DFT results

Within LAK ΔSCF on r2SCAN geometries, an In atom (with a share of the trapped electrons; neighbours O at 2.10, 2.11, 2.23 and 2.36 Å; nearest metal In at 2.70 Å; 1.76 Å from the defect) at an O vacancy (charge 0; the missing O was bonded to 2 In and 1 Zn; nearest metals In at 1.8 Å, In at 1.8 Å, Zn at 2.9 Å, Zn at 3.4 Å and Ga at 3.6 Å) in a-InGaZnO4 (remark: not checked against measurements; a learned potential made the glass) is found to have an In 3d BE shift vs. mean In BE of the defect-free film of -0.51 eV.